DFT results

Crystal & Case & Method & Remark & Vertical charge transition level above the VBM of amorphous InGaZnO$_4$ (charge +1 → +2) [eV] & E(q = +2, geometry of q = +1) − E(q = +2, relaxed geometry) [eV] & ΔQ between the relaxed geometries of charge states +2 and +1 [amu^½ Å] \\
\hline
an O vacancy near the interface of amorphous Al2O3 on amorphous InGaZnO4 & 0.2 Å into the amorphous InGaZnO4 from interface 1, at a site bonded to 1 Al + 1 Ga + 1 Zn & HSE06 hybrid DFT & one site in one model; one charge is only metastable; the glass itself may hold the carrier; a lower structure may be missing; this method missed its lab check; includes rebonding & 0.72 & 2.57 & 14.6 \\